[DFT (r2SCAN)] gallium mononitride (P6₃mc), ordered substitutional alloy with Si occupying 1/8 of the N sites, wurtzite, charge-neutral Ga₈N₇Si supercell, space group P3m1, uniaxial tension along [0001], other stress components relaxed: energy relative to the unstrained structure at 10% tensile strain = 99.5 meV/atom, energy relative to the unstrained structure at 10.3% tensile strain = 104.7 meV/atom, energy relative to the unstrained structure at 12.5% tensile strain = 108.8 meV/atom
[r2SCAN on HSE06 geometries] elemental silicon, C–vacancy pair, charge -1, spin 1/2, about Cs symmetry, nucleus: Si with 4 Si at 2.36 Å, 5.91 Å from the atom with the most spin, mean of 2 alike: spin-up minus spin-down electron count in the atom's Voronoi cell = 0.016 electrons
[CCSD(T)//ωB97X-D3(BJ)] gas-phase dissociative ionization e⁻ + SiH(vinyl) → SiH⁺ + C2H3 + 2 e⁻ (remark: not checked against measurements): thermochemical threshold at 0 K = 11.51 eV
[DFT (r2SCAN)] amorphous indium gallium zinc oxide with an atomic ratio of In:Ga:Zn = 3:1:2, In atom (neighbours O at 2.13, 2.22, 2.24, 2.27 and 2.48 Å; H at 1.74 Å; nearest metal Zn at 3.16 Å; 1.74 Å from the defect) at interstitial H (charge -1; as H on metal; nearest metals In at 1.7 Å, In at 3.1 Å, In at 3.3 Å, Ga at 3.6 Å and Zn at 3.7 Å) (remark: not checked against measurements; a learned potential made the glass; usually not the lowest form at this charge; without the cell's charged background, about 0.2 eV higher per unit of positive charge; with the core hole its sign may differ): In 1s binding energy shift without final-state effects, relative to the In average in the defect-free film = -0.09 eV, initial-state In 1s core-level shift (CLS) from the same atom's binding energy in the pristine structure = -0.35 eV
[harmonic transition-state theory on optB88-vdW//rev-vdW-DF2] the reaction CHCHCHCHCH* → CHCHCHCCH* + H* on Si-terminated NbSi2(10-12) (remark: the same calculation in rev-vdW-DF2 missed its lab check on barriers): log10(kf/s⁻¹) at 200 °C = 6.0, log10(kf/s⁻¹) at 300 °C = 7.2, log10(kf/s⁻¹) at 400 °C = 8.1, log₁₀(k_−1/s⁻¹), reverse step, per site with θ = 1 for each reacting adsorbate, T = 300 °C = 2.3
[PBE0-D3(BJ)//ωB97X-D3(BJ)] gas-phase silylation Rh(C2H4)2(acac) + SiH4 → Rh(C2H4)2(SiH3) + Hacac, Hacac: acetylacetone (enol), acac: acetylacetonate (remark: not checked against measurements): H(TS) − ΣH(isolated starting reactants) at 298 K for step 1 of 2 on the singlet path = 18.7 kJ/mol
[r2SCAN+rVV10] polar orthorhombic (Pca21) ZrO2 with Sr on 3.12% of the cation sites and compensating vacancies on 1.56% of the O sites, clamped to the polar phase's (111) plane at +3% biaxial strain, in its own lowest orientation, one quasi-random Zr31SrO63 cell (remark: not checked against measurements): smallest of the three pseudocubic lattice parameters = 5.131 angstrom, intermediate pseudocubic lattice constant = 5.152 angstrom, maximum pseudocubic lattice parameter = 5.341 angstrom
[r2SCAN+rVV10] bare (110)-oriented molybdenum surface, O atom (in C8H10O2Ru; bonded to C, and to Mo of the surface) of reacted tricarbonyl(2,3-dimethylbutadiene)ruthenium (split into C8H10O2Ru (on Mo) and CO (on Mo)), surface coverage 0.89 nm⁻² (remark: other products may be lower): O–C bond length = 1.30 angstrom, O–Mo bond length to the surface = 2.11 angstrom, z − z(top heavy atom of the adsorbate-free surface) = 2.1 angstrom